Calculations on Zn2CdMgS3Te (Pmm2) (periodic 1/1 multilayer) with GGA-PBE yield a ρ of 4.166 g/cm³, a mean nearest-neighbour distance of 2.463 Å, a lattice parameter a of 4.090 Å, a b of 4.137 Å, a c-axis lattice parameter of 11.57 Å and a mean Cd–neighbor distance (4 nearest neighbors) of 2.684 Å.
With PBE+D3, we obtain for a sheet of SnZnSe2 (two layers, parallel, Se over a hollow) a binding energy per unit area between the two layers of 0.299 J/m^2.
With LDA (VWN), we obtain for a free-standing 2D crystal of CoBr2 (cobalt(II) bromide) a maximum local spin moment of 2.406 μB.
Calculations on CoFeMn (I4mm) with GGA-PBE (remark: doubtful: the cells may be in different spin or electronic states, so their differences needn't come from the stated change) yield an average volume per atom of 11 Å³/atom.
With GGA-PBEsol, we obtain for SnInAgAu (P2/m) (periodic 2/2 multilayer) an average volume per atom of 22 Å³/atom.
With GGA-PBEsol, we obtain for Fe2SbSe (P-6m2) a ρ of 8.316 g/cm³, a mean nearest-neighbour distance of 2.435 Å, a lattice parameter a of 3.826 Å, a c-axis lattice parameter of 4.920 Å and a mean Se–neighbor distance (6 nearest neighbors) of 2.500 Å.
With r²SCAN, we obtain for Ag2ScLaO4 (P2/c) (periodic 2/2 multilayer) an effective mass of electrons of 0.68 m0.
Calculations on ZnHgSeS (R3m) (periodic 1/1 multilayer) with GGA-PBE yield a maximum zone-centre vibrational frequency of the computational cell of 253.2 1/cm.
Calculations on MoB4 (molybdenum tetraboride) (Immm) with PET-MAD-S 1.6 (machine-learned potential) yield a formation energy per atom of -0.2 eV/atom.
Calculations on InGa2AlAs2P2 (Pm) (3 + 3 superlattice) with PBEsol+D3(BJ) yield a computed electronic band gap of 0.5 eV.
Calculations on NbZrHfN3 (P3m1) with PET-OMat-S (machine-learned potential) yield an elastic tensor component C44 of 172.0 GPa, a maximum zone-centre vibrational frequency of the computational cell of 519.2 1/cm, a νH of 0.296, a longitudinal wave speed cL in a polycrystal of 6.564 km s⁻¹, a speed of sound (shear waves, polycrystal) of 3.536 km s⁻¹ and a ΘD (elastic) of 519.0 K.
Calculations on Bi2SnInCu2Pd2 (P3m1) (periodic 1/1 multilayer) with r²SCAN+rVV10 yield a computed electronic band gap of 0.0 eV.